As measured, V2O5 (Pmmn) has a density of 3.36 g/cm³ (293 K) and a cohesive energy of 5.6292 eV per atom (0 K). V2O5 [P3112] was studied in r2SCAN, where its volumetric mass density equals 2.87 g/cm3, its E_compound − E_competing phases equals 40 meV/atom and its E_coh per atom equals 5.80 eV per atom.
Within r2SCAN, CaFe₄Ga₂ [No. 136] is found to have a volumetric mass density of 6.12 g/cm3, an E_compound − E_competing phases of 201 meV/atom, an E_coh per atom of 3.83 eV per atom and a total density of states (TDOS) at EF of 0.49 per eV per atom.
Experiment gives AlN3SiSr (orthorhombic, Cmc21) a density of 4.145 g/cm³ (calculated from X-ray cell). AlN₃SiSr [No. 9] was studied in r2SCAN, where its volumetric mass density equals 4.18 g/cm3, its E_compound − E_competing phases equals 5 meV/atom and its E_coh per atom equals 5.54 eV per atom.
MgO₃Rb₄ [No. 14] was studied in r2SCAN+rVV10, where its volumetric mass density equals 4.12 g/cm3 and its E_coh per atom equals 3.25 eV per atom.
Within r2SCAN, HfN₅Zr₄ [No. 87] is found to have a volumetric mass density of 8.51 g/cm3, an E_compound − E_competing phases of 30 meV/atom, an E_coh per atom of 7.24 eV per atom and a total density of states (TDOS) at EF of 0.32 per eV per atom.
Al₇Ir₈Zn [No. 221] was studied in r2SCAN, where its volumetric mass density equals 13.89 g/cm3, its E_compound − E_competing phases equals -3 meV/atom, its E_coh per atom equals 6.20 eV per atom and its total density of states (TDOS) at EF equals 0.10 per eV per atom.
Within r2SCAN+U, calcite-type vanadium borate is found to have a volumetric mass density of 4.05 g/cm3 and an E_compound − E_competing phases of -41 meV/atom.
Within r2SCAN, BIr₂₈Zn₂₈ [No. 143] is found to have a volumetric mass density of 15.28 g/cm3, an E_compound − E_competing phases of 50 meV/atom, an E_coh per atom of 4.51 eV per atom and a total density of states (TDOS) at EF of 0.35 per eV per atom.
AlZr3N2 [P63/mmc] was studied in r2SCAN, where its volumetric mass density equals 6.11 g/cm3, its E_compound − E_competing phases equals 46 meV/atom, its E_coh per atom equals 6.48 eV per atom and its total density of states (TDOS) at EF equals 0.39 per eV per atom.
Within r2SCAN, Mg₂₉O₂₈ [No. 123] is found to have a volumetric mass density of 3.16 g/cm3 and an E_coh per atom of 5.08 eV per atom.
Within r2SCAN+rVV10, Mo₆S₈Th [No. 148] is found to have a volumetric mass density of 6.50 g/cm3, an E_compound − E_competing phases of -33 meV/atom and an E_coh per atom of 5.58 eV per atom.
Within r2SCAN, Ag₃O₄Ta [No. 15] is found to have a volumetric mass density of 8.49 g/cm3, an E_compound − E_competing phases of 40 meV/atom and an E_coh per atom of 4.90 eV per atom.
Within r2SCAN+U, NaCrMo2O8 [C2/c] is found to have a volumetric mass density of 3.77 g/cm3 and an E_compound − E_competing phases of -2 meV/atom.
In the lab, GeNa2S4Sr (trigonal, R3c) shows a density of 2.998 g/cm³ (calculated from lattice parameters). GeNa₂S₄Sr [No. 121] was studied in r2SCAN, where its volumetric mass density equals 2.89 g/cm3, its E_compound − E_competing phases equals 42 meV/atom and its E_coh per atom equals 3.80 eV per atom.
CuTi2N3 [R-3m] was studied in r2SCAN, where its volumetric mass density equals 5.16 g/cm3 and its E_coh per atom equals 5.86 eV per atom.
As measured, YAl3 (hexagonal, high-temperature) has a density of 3.6 g/cm³. Within r2SCAN, beta-yttrium trialuminide [No. 166] is found to have a volumetric mass density of 3.63 g/cm3, an E_compound − E_competing phases of 8 meV/atom and a total density of states (TDOS) at EF of 0.31 per eV per atom.
TaCu3Po4 [P-43m] was studied in r2SCAN, where its volumetric mass density equals 8.85 g/cm3, its E_compound − E_competing phases equals -18 meV/atom and its E_coh per atom equals 3.61 eV per atom.
Within r2SCAN+rVV10, N₃Ra₅ [No. 12] is found to have a volumetric mass density of 7.32 g/cm3, an E_compound − E_competing phases of 58 meV/atom, an E_coh per atom of 3.24 eV per atom and a total density of states (TDOS) at EF of 0.24 per eV per atom.
Within r2SCAN, O₂Os₂Ti₅ [No. 123] is found to have a volumetric mass density of 9.51 g/cm3, an E_compound − E_competing phases of 30 meV/atom, an E_coh per atom of 6.65 eV per atom and a total density of states (TDOS) at EF of 0.20 per eV per atom.
Within r2SCAN, Ag₃S₄V [No. 215] is found to have a volumetric mass density of 3.90 g/cm3, an E_compound − E_competing phases of 31 meV/atom and an E_coh per atom of 3.60 eV per atom.
Experimentally, Hf3N4 (cubic (c-Hf3N4), I-43d) has a density of 13.06 g/cm³. Hf3N4 [R-3m] was studied in r2SCAN, where its volumetric mass density equals 10.39 g/cm3 and its E_coh per atom equals 7.31 eV per atom.
CNb₃Si₃W₂ [No. 193] was studied in r2SCAN, where its volumetric mass density equals 9.76 g/cm3, its E_compound − E_competing phases equals -10 meV/atom, its E_coh per atom equals 6.84 eV per atom and its total density of states (TDOS) at EF equals 0.54 per eV per atom.
Within r2SCAN, manganese ferrocyanide [No. 162] is found to have a volumetric mass density of 2.68 g/cm3, an E_compound − E_competing phases of 191 meV/atom and an E_coh per atom of 5.70 eV per atom.
Within r2SCAN, Zr2CO [P63mc] is found to have a volumetric mass density of 6.91 g/cm3, an E_compound − E_competing phases of 29 meV/atom, an E_coh per atom of 7.43 eV per atom and a total density of states (TDOS) at EF of 0.02 per eV per atom.